Q: What does r2SCAN+rVV10 give for the etch step (*O)SiF2(CH3) + HF(g) + H2O(g) → *OH + H2O(g) + SiF3(CH3)(g) (HF breaking the last Si-O back bond, with H2O as the proton's relay) on α-cristobalite SiO2(101) with 4.9 single silanols per nm² (1.63 nm² cell) (remark: so low a frequency is only rough)?
A: The lower bound on the imaginary frequency of the transition state is 76 cm^-1.

Q: What does r2SCAN+rVV10 give for the reaction AlMe3 → AlMe2* + Me* (dissociative adsorption) on bare anatase TiO2(101) (1.16 nm² cell) (remark: so low a frequency is only rough)?
A: The lower bound on the imaginary frequency of the transition state is 114 cm^-1.